Computed values

The (01-18) facet of rhombohedral AsGaInP (space group R3m, rhombohedral) (GaAs-terminated, with InP beneath, from the bulk band edges) was studied in DFT-HSE06, where its electron affinity χ equals 4.40 eV.
The (010) surface of Bi3GaO6 (space group Cmc21) (ending in 2 O over O, from the bulk band edges) was studied in DFT-r2SCAN, where its ionisation energy equals 6.27 eV.